Computed values

| Crystal | Space group | Method | Result |
|---|---|---|---|
| ScAlB3 | #63 | r2SCAN | mean Bader charge (Sc) 1.54 e; mean Bader charge (Al) 2.18 e; mean Bader charge (B) -1.24 e |
| Ba2Sr3Ge4 | P21/c | r2SCAN | mean Bader charge (Ba) 1.17 e; mean Bader charge (Sr) 1.30 e; mean Bader charge (Ge) -1.57 e |